Simulation summary

When MgTi₃N in Pm-3m is calculated with DFT-LDA, the Voigt-Reuss-Hill Poisson ratio ν_VRH is 0.254, the polycrystalline P-wave velocity is 8.117 km s⁻¹, the aggregate shear-wave velocity VS is 4.662 km s⁻¹ and the Debye temperature derived from elastic moduli is 639.6 K.

We ran DFT (PBEsol) on D022 zirconium trialuminide and found that its calculated Eg is 0.00 eV. Experimentally, ZrAl3 (tetragonal, I4/mmm) has a band gap of 0 eV (a metal, no gap).

We ran MACE-MPA-0 (machine-learned potential) on Ca2RuCoSn4 in Amm2 (+1% biaxial strain in the (001) plane) and found that its V/N is 22.2 Å^3/atom.

We ran DFT (PBEsol) on KGaBr₆ in P1 (remark: without LO-TO splitting) and found that its highest optical phonon frequency at Γ is 275 1/cm.

When Hf₃Sn₂O₁₀ in R-3m is calculated with PET-OMat-S (machine-learned potential) (remark: without LO-TO splitting), the highest optical phonon frequency at Γ is 571 1/cm.

When PtAsS in P213 is calculated with HSE06 hybrid DFT, the E_f is -0.46 eV/atom.

We ran rVV10 on AgSnBi in I4mm and found that its DOS within ~0.2 eV of EF is 0.462 states/eV per atom, its Voigt–Reuss–Hill shear modulus is 5.09 GPa, its polycrystalline Young's modulus (Hill) is 14.77 GPa, its C11 is 68.00 GPa, its C12 is 45.60 GPa and its C13 is 44.46 GPa.

When Mn₃Pd₄ in C2/m is calculated with DFT (PBEsol) (remark: not the ground state; without LO-TO splitting), the highest optical phonon frequency at Γ is 248 1/cm.

We ran HISS on CaMg6La in P-6m2 and found that its calculated Eg is 0.00 eV.

When Mg₂CoCuO₆ in R3 is calculated with r2SCAN meta-GGA, the net spin moment is 0.40 μ_B/atom.

When RbAg₃I₆ in Cmmm (external pressure of 3 GPa) is calculated with HSE06 hybrid DFT, the calculated Eg is 0.00 eV.

We ran SCAN on RbLaSe2 in R-3m and found that its calculated Eg is 2.62 eV.

When Nb₃MnSi₂Sn₂ in P-6m2 is calculated with DFT (PBEsol) (remark: without LO-TO splitting), the highest optical phonon frequency at Γ is 436 1/cm.

We ran r2SCAN+rVV10 on Mg₂MnCl₆ in C2/m (NSP calculation) and found that its V/N is 20.7 Å^3/atom.

When Ag6SbPS6 in R3 is calculated with PBEsol+D3(BJ) (remark: doubtful: the gap is so narrow that the bands may be inverted), the conduction-band effective mass is 0.49 m_e.

We ran r2SCAN meta-GGA on VMo₄Sn in Cmmm (external pressure of 3 GPa) and found that its length of lattice vector a is 4.409 Å, its b-axis length is 13.17 Å, its unit-cell parameter c is 3.263 Å, its mass per unit volume is 9.700 g/cm³, its mean NN distance is 2.707 Å and its shortest Mo nearest-neighbour distance is 2.687 Å.